Simulation summary

Compound; Theory; log10 of the forward rate constant in s⁻¹ at 200 °C; log10 of the forward rate constant in s⁻¹ at 300 °C; log10 of the forward rate constant in s⁻¹ at 400 °C; log10(k_rev/s⁻¹) at 300 °C, per site at unit coverages
surface reaction cyclo[C(CHC)CH(O)CHCCHCH](ads) → cyclo[C(CHC)CH(O)CHCCCH](ads) + H(ads) on Ru(10-11); harmonic transition-state theory on RPBE//rev-vdW-DF2; 6.7; 7.8; 8.7; 7.1